Calculations on a ZrS3/Cu2WS4 van der Waals heterostructure with r2SCAN+rVV10 with HSE06 band edges (remark: this method failed a lab check: barrier for holes) yield a barrier height for holes going from Cu2WS4 to ZrS3 of 0.272 eV. Calculations on a phosphorene/MoSeS van der Waals heterostructure with r2SCAN+rVV10 with HSE06 band edges (remark: this method failed a lab check: barrier for holes) yield a barrier height for holes going from MoSeS to phosphorene of -0.879 eV. Calculations on a WTeSe/MoS2 van der Waals heterostructure with r2SCAN+rVV10 with HSE06 band edges (remark: this method failed a lab check: barrier for holes) yield a barrier height for holes going from MoS2 to WTeSe of -0.825 eV. Calculations on a SnSe2/MgAl2S4 van der Waals heterostructure with r2SCAN+rVV10 with HSE06 band edges (remark: this method failed a lab check: barrier for holes) yield a barrier height for holes going from MgAl2S4 to SnSe2 of 0.559 eV.